## Ta2SnS4Se2, isolated sheet
PBE results
work function Φ: 5.3 eV

## C, isolated sheet, in-plane strain: -3%, biaxial
rSCAN results
remark: doubtful
work function Φ: 4.0 eV

## WTeO6, sheet
PBEsol results
remark: doubtful
work function Φ: 9.5 eV

## Ga2Cu2SSe3, isolated sheet
PBEsol results
remark: doubtful
work function Φ: 5.4 eV

## HfSnS2Se2, sheet, -3% uniaxial strain in its plane, at right angles to a shortest lattice vector
PBEsol results
work function Φ: 5.8 eV

## NiTe, isolated sheet, in-plane strain: +3.6%, biaxial
PBE results
work function Φ: 4.4 eV

## MoHfTe4, isolated sheet
PBE results
work function Φ: 5.2 eV

## WNbS2Se2, isolated sheet, in-plane strain: +1.5%, biaxial
r2SCAN+rVV10 results
remark: doubtful
work function Φ: 6.0 eV

## TiOCl, isolated sheet, in the VOCl lattice
r2SCAN results
work function Φ: 4.5 eV

## Hf4Se3S3Te2, sheet
LDA results
remark: doubtful
work function Φ: 5.4 eV

## MoNbS4, isolated sheet
PW91 results
work function Φ: 6.1 eV

## SnCuO2, isolated sheet, in-plane strain: +1.5%, biaxial
PBE results
remark: doubtful
work function Φ: 5.3 eV

## VTi2S4Se2, isolated sheet, in the Hf2VS4Se2 lattice
PBE results
work function Φ: 5.8 eV

## MoReTe4, sheet
LDA results
work function Φ: 4.6 eV

## SnHfS2Te2, isolated sheet, uniaxially strained in-plane by +1.5%, normal to a shortest lattice vector
RPBE results
remark: doubtful
work function Φ: 5.3 eV

## NbTaS2Se2, isolated sheet, in-plane strain: +0.8%, biaxial
r2SCAN results
work function Φ: 5.0 eV